Simulation summary

Task: estimate the HSE06 hybrid DFT result for a neutral Pt vacancy (12-fold site) in Pt₂PdAl (space group Fmmm) (32 atoms per supercell).
Answer: density of electronic states g(E) within roughly 0.4 eV on either side of the Fermi level 0.419 states/eV per atom

Q: What does rVV10 give for In substituting for Sn in PbSnS2 (space group R-3m) (1 in 7) (remark: doubtful: it includes the strain energy of another functional's geometry)?
A: The energy of substitution is 0.42 eV.

Task: estimate the PBEsol+DMFT result for CuAl2-type Ta₂Ni (space group I4/mcm).
Answer: max. long-lived d moment (PM state) 0.048 Bohr magnetons, max. d-shell μ_inst 1.083 Bohr magnetons and m*/m_band 1.052

Task: estimate the r²SCAN+D3(BJ) result for an atomically thin sheet of Sn₃S₂Se₄.
Answer: IP 6.35 eV